Compound; Space group; Method; Electron density-of-states effective mass [mₑ]; Conduction band effective density of states Nc at 300 K [cm⁻³]; Energy separation to the next conduction band of the same spin [eV]; Exchange splitting between the conduction band minima of the two spin channels [eV]; Density-of-states mass md* for holes [mₑ]; 300 K effective density of valence-band states NV [cm⁻³]
Sc2CeLi3Se6; C2/m; DFT (r2SCAN); 0.88; 2.1e+19; 0.23; 0.05; 23; 2.8e+21